Calculated properties

With r2SCAN meta-GGA, we obtain for ZnMgBa in P21/c, no. 14 an imaginary part of the interband dielectric function at 3 eV of 6.4 and an imaginary part of the interband dielectric function at 5 eV of 2.9.
With r²SCAN+rVV10, we obtain for GdEuSe2 in R-3m, no. 166 an imaginary part of the interband dielectric function at 0.5 eV of 2.8, an imaginary part of the interband dielectric function at 0.75 eV of 11, an imaginary part of the interband dielectric function at 1 eV of 11, an imaginary part of the interband dielectric function at 1.25 eV of 6.6, an imaginary part of the interband dielectric function at 1.5 eV of 5.8 and an imaginary part of the interband dielectric function at 2 eV of 3.3.
Calculations on InCuMg in P-62m, no. 189 with r2SCAN meta-GGA yield an imaginary part of the interband dielectric function at 0.5 eV of 121, an imaginary part of the interband dielectric function at 0.75 eV of 82, an imaginary part of the interband dielectric function at 1 eV of 49, an imaginary part of the interband dielectric function at 1.25 eV of 32, an imaginary part of the interband dielectric function at 1.5 eV of 20 and an imaginary part of the interband dielectric function at 2 eV of 28.
With r2SCAN meta-GGA, we obtain for Ta3SiC in Cmcm, no. 63 an imaginary part of the interband dielectric function at 3 eV of 16 and an imaginary part of the interband dielectric function at 5 eV of 12.